At the r2SCAN + T-matrix and Boltzmann transport level, an Ag_Al center in α-alumina (R-3c, No. 167) (q = -2, Ag relaxed off-site, no electron–phonon scattering, defect density 1e20 cm⁻³, isotropic average) (remark: this method missed its lab check on dopants that give free carriers; the defect's scattering is probably a little low; may not be converged in the phonon mesh) shows a thermal conductivity (lattice part, 200 K) of 39.5 W/(m K), a thermal conductivity (lattice part, 400 K) of 19.9 W/(m K) and a thermal conductivity (lattice part, 600 K) of 14.0 W/(m K).

At the r2SCAN on r2SCAN+rVV10 geometries level, an O atom (in C4H10AlO4; bonded to 2 O) of the adsorbed product of the step O-AlMe(OiPr)* + O3 → O-Al(OiPr)(CH2-OOOH)* (earlier: AlMe2(OiPr) monomer binds at O-H and loses Me as CH4) on α-cristobalite SiO2(101) surface with 4.9 single silanol groups per nm² (at a coverage of 0.61/nm²) (remark: the product may have lower forms) shows a Bader charge on O in the ground state of -0.03 e.

According to r2SCAN ΔSCF, a Zn atom (neighbours O at 1.92, 1.95 and 2.34 Å; H at 1.64 Å; nearest metal Zn at 2.64 Å; 1.64 Å from the defect) at interstitial H (charge -1; as H on metal; nearest metals Zn at 1.6 Å, Zn at 1.8 Å, Zn at 3.3 Å, Ga at 3.4 Å and Ga at 3.7 Å) in InGaZnO4 in a low-density amorphous state at 5.24 g/cm³ (remark: not checked against measurements; a learned potential made the glass; usually not the lowest form at this charge; without the cell's charged background, about 0.2 eV higher per unit of positive charge) has a Zn 2p core-level shift (CLS) from the mean Zn binding energy in the pristine film of 0.31 eV.

At the rev-vdW-DF2//r2SCAN+rVV10 level, the reaction Mo(C6H6)2 → C12H11Mo* + H* (by C-H scission) at a full inhibitor layer of butanethiol (bound by BuSH → C4H9S* + ½ H2; 5.9 per nm²), less one molecule per cell, on Mo(110) (clean surface) (1.54 nm² of surface per supercell) (remark: not checked against measurements; a spectator ligand has slipped on or left its metal) shows a transition-state energy relative to the adsorbed state of 3.36 eV.